DFT results

WP (space group P63/mmc), started as wurtzite
functional: LDA
remark: doubtful: it includes the strain energy of another functional's geometry
ΔE relative to Pnma: 726.5 meV atom⁻¹

Li4NBr (space group R-3m)
functional: PET-MAD-S 1.6 (machine-learned potential)
remark: without LO-TO splitting
maximum zone-center phonon frequency (no LO-TO splitting): 654 cm-1

AuGaTe2 (space group I-42d)
functional: r2SCAN0
volume per atom: 29.4 Å³ per atom

CdSiS3 (space group R-3)
functional: HSE06+D3
remark: without LO-TO splitting
maximum zone-center phonon frequency (no LO-TO splitting): 472 cm-1

NaLiV2S4 (space group P-3m1)
functional: r²SCAN
frequency of the lowest Γ-point optical mode (negative values denote imaginary frequencies): 68.23 cm-1

LaRh2Zn3 (space group P6/mmm)
functional: r2SCAN+SOC
density of states N(E) averaged over approximately E_F ± 0.4 eV: 0.516 states/eV per atom

SrZrSi2O7 (space group C2), (001) plane strained biaxially by -1%
functional: PBEsol
frequency of the lowest Γ-point optical mode (negative values denote imaginary frequencies): 58.53 cm-1
⟨ε_∞⟩: 3.436
n_avg (long-wavelength limit, mean over directions): 1.854

HP1-SiS2, uniaxial strain ε = +0.8% along [010]
functional: HSE06+D3
computed direct band gap: 4.556 eV

Ge4RuP4 (space group P1)
functional: SG4
formation enthalpy: -0.27 eV per atom

HfTi2SiC4 (space group P3m1)
functional: BEEF-vdW
remark: without LO-TO splitting
maximum zone-center phonon frequency (no LO-TO splitting): 799 cm-1

TiIr2Cu (space group P4/mmm)
functional: HSE06
remark: doubtful: it includes the strain energy of another functional's geometry
formation enthalpy: -0.57 eV per atom

Ti3TaNi2 (space group Fmm2)
functional: LDA
computed E_g: 0.00 eV